First-principles data

Crystal  Space group  Case  Method  Computed bandgap [eV]  experiment
cubic SnO₂  #227  +3% shear strain between [110] and [001]  HSE06@PBE  3.56  unstrained SnO2 (rutile, P42/mnm): band gap 3.5 eV